Simulation summary

At the HSE06 at r²SCAN's lattice level, the (Si(Hf)–H(i)) defect complex in tetragonal HfSiO4 (space group I4_1/amd) (charge +1, C1 symmetry, local vibrational mode: the highest of 3, mainly a stretch of O-H) (remark: rough, as the stretch pulls hard on its neighbours) shows a harmonic frequency of 3231 1/cm. At the DFT (r2SCAN) level, the (Si(Zr)–H(i)) defect complex in baddeleyite (ZrO2) (charge +1, C1 symmetry, local vibrational mode: the 6th highest of 6, a bend or wag of H across its bond to O) (remark: may lie within the host's longitudinal optical band) shows a harmonic frequency of 841 1/cm and a harmonic wavenumber after ¹⁶O → ¹⁸O isotopic substitution of one oxygen atom 0.99 Å from the defect's hydrogen of 836 1/cm. According to rev-vdW-DF2, the band of the Si-O stretch of OH bonded to Si (mixed with the motion of the slab's own bonds; 3 modes per cell) at the reacting site before the step O-H* + SiMe3Cl → O-SiMe3* + HCl on amorphous SiO2 surface carrying 4.1 × 10¹⁴ OH/cm² (lateral cell size 1.5 nm²) (remark: such values missed their lab check in r2SCAN+rVV10; one small patch, and a learned potential made the glass) has a harmonic freq. (intensity-weighted avg.) of 926 1/cm. At the DFT (r2SCAN) level, interstitial H next to interstitial H in beta-Si3N4 (space group P63/m) (charge 0, C3h symmetry, local vibrational mode: the only one, mainly a stretch of H-H) shows a harmonic frequency of 4465 1/cm and a harmonic frequency with both H atoms of the defect replaced by D of 3158 1/cm. According to DFT (r2SCAN), the (F(i)–H(i)) defect complex in monoclinic HfO2 (charge 0, C1 symmetry, local vibrational mode: the 2nd highest of 2, a bend or wag of H across its bond to O) has a harmonic frequency of 915 1/cm and a harmonic wavenumber after ¹⁶O → ¹⁸O isotopic substitution of one oxygen atom 0.97 Å from the defect's hydrogen of 910 1/cm. At the RPBE at r²SCAN's lattice level, the (N(i)–N(i)) defect complex in Si (charge 0, C2h symmetry, local vibrational mode: the highest of 8, shared by the defect's N and N) shows a vibrational wavenumber in the harmonic approximation using a cell with 64 sites and a single k point of 1048 1/cm. At the ωB97X-D3(BJ) level, gaseous WOI⁺ (triplet, cation of: iodooxotungsten) shows a harmonic frequency ω_1 (of 3 modes, lowest first) of 183 1/cm, a harmonic frequency ω_2 (of 3 modes, lowest first) of 267 1/cm and a harmonic frequency ω_3 (of 3 modes, lowest first) of 1140 1/cm. At the hybrid DFT (HSE06) level, the (H(i)–O(i)) defect complex in Ge (at the measured lattice, charge +1, C2 symmetry, local vibrational mode: the highest of 5, mainly a stretch of O-H) shows a vibrational wavenumber in the harmonic approximation using a cell with 64 sites and a single k point of 3560 1/cm. According to ωB97X-D3(BJ), gaseous GeH3⁺ (singlet, cation of: germyl radical) has a harmonic frequency ω_1 (of 6 modes, lowest first) of 812 1/cm, a harmonic frequency ω_2 (of 6 modes, lowest first) of 869 1/cm, a harmonic frequency ω_3 (of 6 modes, lowest first) of 870 1/cm, a harmonic frequency ω_4 (of 6 modes, lowest first) of 2253 1/cm, a harmonic frequency ω_5 (of 6 modes, lowest first) of 2305 1/cm and a harmonic frequency ω_6 (of 6 modes, lowest first) of 2305 1/cm. At the r²SCAN+rVV10 level, the band of the C-H stretch of CH2 bonded to C and three Ru (the higher in wavenumber of 2 such; one mode per cell) at the reacting site before the step Et* + H* → C2H6 (earlier: C2H6 dissociates at a bond to H) on bare Ru(0001) (1.0 nm² cell) (remark: such values missed their lab check in r2SCAN+rVV10) shows a harmonic vibrational frequency of 2403 1/cm and a harmonic vibrational frequency upon H-to-D isotopic substitution of 1765 1/cm. At the HSE06 at r²SCAN's lattice level, Cd on In's site next to O on P's site in zinc-blende InP (space group F-43m) (charge 0, C3v symmetry, local vibrational mode: the 2nd highest of 2, in a phonon gap) (remark: its lab check passed, but had no case like this; the structure may be metastable in r2SCAN) shows a vibrational wavenumber in the harmonic approximation using a cell with 64 sites and a single k point of 249 1/cm. At the r²SCAN+rVV10 level, a loss peak (mostly the O-H stretch of OH bonded to three Mg) in the infrared difference spectrum (after less before, reacting groups only, field normal to the surface, 20 cm-1 line width) of the step O-H* + MoO2Cl2 → O-MoO2Cl* + HCl on hydroxylated MgO(111), with 13.1 bridging OH per nm² (lateral cell size 0.9 nm²) (remark: such values missed their lab check in r2SCAN+rVV10; the product may have lower forms) shows a harmonic vibrational frequency of 3903 1/cm. At the DFT (r2SCAN) level, Cl on C's site next to P on C's site in 4H-SiC (space group P63mc) (4H polytype, charge -1, C1 symmetry, local vibrational mode: the 2nd highest of 2, in a phonon gap) (remark: its lab check passed, but had no case like this) shows a harmonic frequency of 646 1/cm. At the PBEsol at r²SCAN's lattice level, the point defect O(i) in bixbyite In2O3 (space group Ia-3) (charge +2, C1 symmetry, local vibrational mode: the highest of 2) (remark: its lab check passed, but had no case like this) shows a harmonic frequency of 886 1/cm. According to DFT (PBEsol), the band of the bend of OH bonded to two Al and Mo (2 modes per cell) at the reacting site after the step O-H* + O-MoF5* → (O)2MoF4* + HF (earlier: MoF6 binds at O-H and loses F as HF) on hydroxylated α-Al2O3(0001) (15.3 bridging OH/nm²) (lateral cell size 1.4 nm²) (remark: such values missed their lab check in r2SCAN+rVV10; the product may have lower forms; less sure, as it couples to atoms that were held) has a harmonic freq. (intensity-weighted avg.) of 676 1/cm. At the HSE06 at r²SCAN's lattice level, a vacancy of Sn next to interstitial H in rutile SnO2 (space group P42/mnm) (charge -3, C1 but nearly Cs symmetry, local vibrational mode: the 3rd highest of 3 found about its light atoms, mostly of atoms other than the defect's H, in a phonon gap) (remark: its lab check passed, but had no case like this; further local modes may be missing) shows a harmonic frequency of 415 1/cm. According to DFT (r2SCAN), N on O's site next to interstitial H in cubic Sc2O3 (space group Ia-3) (charge 0, C1 symmetry, local vibrational mode: the 2nd highest of 2, a bend or wag of H across its bond to N) has a harmonic frequency of 933 1/cm.